DFT results

With mBEEF, we obtain for CoCu2 in P-3m1 an average DOS within approximately ±0.2 eV of the Fermi level of 0.575 states/eV per atom, a Fermi-surface average of vF of 4.927 10⁵ m/s, a spin polarization near the Fermi level of -51.73 % and a largest atomic spin magnetic moment of 1.870 μ_B.
With hybrid DFT (HSE06), we obtain for Ti2Nb3Ru5 in P4/mmm, No. 123 (at 10 GPa) an average DOS within approximately ±0.2 eV of the Fermi level of 0.647 states/eV per atom.